According to SCAN+rVV10, CrNiF₆ (R3̄) has a calculated E_gap of 0.30 eV.

According to HSE06, TlLiZnS₂ (I4̄m2) has a V/N of 21.0 Å³ per atom.

According to PBEsol, AgCu₃Al₆ (P3m1) has a density of electronic states g(E) within roughly 0.2 eV on either side of the Fermi level of 0.265 states/eV per atom.

According to optB86b-vdW, Cu₂Ag₇ (P3̄1m) has a density of electronic states g(E) within roughly 0.2 eV on either side of the Fermi level of 0.243 states/eV per atom.

According to r²SCAN, ZrNbCAs (P-3m1) (P-3m1 order with 15% unlike pairs) has a density of electronic states g(E) within roughly 0.4 eV on either side of the Fermi level of 0.346 states/eV per atom.

According to MACE-MPA-0 (machine-learned potential), V2CrP6 (P6/mmm) (remark: doubtful: it relaxed to a cell whose proportions differ from the given one's by over 8%) has a formation energy per atom of 0.30 eV/atom.

At the SevenNet-l3i5 (machine-learned potential) level, W₅CoRu₅Pt (Imm2) shows an arithmetic mean of the Voigt and Reuss shear moduli of 76.32 GPa, a Young's modulus (Voigt–Reuss–Hill average) of 210.1 GPa, a ν_VRH of 0.377, a v_L (polycrystal) of 4.953 km/s, a v_t (polycrystal) of 2.204 km/s and a Debye temperature Θ_D from the average sound velocity of 301.7 K.

At the PBEsol level, Ba₃MnBi₂O₉ (P3̄m1) shows a B_0 of 134 GPa.